We ran LAK on r2SCAN geometries on an O atom (bonded to 2 In and 1 Ga; 3.97 Å from the defect) at an O vacancy holding one H (charge -1; as H on metal; the missing O was bonded to 1 In and 2 Ga; nearest metals In at 1.9 Å, Ga at 2.0 Å, Ga at 2.8 Å, Ga at 3.5 Å and Ga at 3.6 Å) in amorphous ternary oxide containing indium and gallium in a mole ratio of 1 to 5 (remark: such values missed their lab check; a learned potential made the glass; it may ionize in a larger cell; metals trap two of the electrons, and in HSE06 such forms are almost never as stable as charge +1) and found that its C_Q (e²qQ/h) of ¹⁷O is 5.31 MHz.
When an O atom (bonded to 3 Zn; 2.82 Å from the defect) at an O vacancy holding one H (charge +1; as H on metal; the missing O was bonded to 1 Ga and 3 Zn; nearest metals Ga at 1.8 Å, Zn at 2.0 Å, Zn at 2.5 Å, Zn at 2.7 Å and Ga at 3.2 Å) in amorphous ternary oxide containing gallium and zinc in a mole ratio of 1 to 5 is calculated with LAK on r2SCAN geometries (remark: such values missed their lab check; a learned potential made the glass), the C_Q (e²qQ/h) of ¹⁷O is 3.41 MHz.